Q: What does DFT (LDA) give for Mo3WTe2S6 in Pm (remark: doubtful: it includes the strain energy of another functional's geometry)?
A: The ΔH_mix relative to WMo3Te8 (Pmm2) and WMo3S8 (Pmm2) is 21.71 meV/atom.